DFT results

GGA-PBE gives Ge$_{5}$Si$_{7}$ [P3m1, no. 156] a formation energy from the elements of 0.02 eV/atom.

SevenNet-l3i5 (machine-learned potential) gives Zr$_{2}$N$_{2}$O [P2$_{1}$/m, no. 11] (P-1 symmetry prior to optimization) a total energy with respect to the P21/m structure of 0.00 meV per atom.

r²SCAN predicts that FePtB [Fmmm, no. 69] has a DOS near E$_{F}$ (about ±0.2 eV) of 0.374 states/eV per atom, a spin polarization near the Fermi level of -43.92 % and a largest single-site spin moment (m$_{max}$) of 2.782 μB.

GGA-PBEsol gives Ru$_{3}$RhAl$_{4}$ [P4/mmm, no. 123] (P4/mmm-ordered, unlike-pair fraction 50%) (remark: doubtful) a DOS near E$_{F}$ (about ±0.4 eV) of 0.587 states/eV per atom.